Calculated properties

* Si(110) with adsorbed H covering the rest of the surface, band of the bend of H bonded to Ge and Si (mixed with the bend of SiH bonded to three Si; the lower in wavenumber of 2 such; one mode per cell) at the reacting site after the step GeH3* → GeH* + H2(g) (at two bonded surface atoms (Si-GeH3 and Si-H)), 1.3 nm² cell: rev-vdW-DF2 (remark: not checked against measurements; the product may have lower forms) infrared intensity (per cell, field normal to the surface) 0.5 km/mol
* low-cristobalite SiO2(101) (single-silanol coverage: 4.9 nm⁻²), band of the bend of OH bonded to Si (the highest in wavenumber of 3 such; one mode per cell) at the reacting site after the step O-SiH2I* + H2O → O-SiH2(OH)* + HI (earlier: SiH2I2 binds at O-H and loses I as HI), 1.6 nm² cell: PBEsol (remark: not checked against measurements; the product may have lower forms; rough, from few k-points) infrared intensity (per cell, summed over both in-plane directions) 150 km/mol